Simulation summary

DFT-r2SCAN run on tetragonal Pb2HfTiO6 (space group P4mm), P4mm starting geometry finished: calculated band gap = 2.86 eV
DFT-PBE run on tetragonal NaAuF4 (space group I4/mcm), biaxially strained by -1% in the (110) plane finished: calculated band gap = 2.03 eV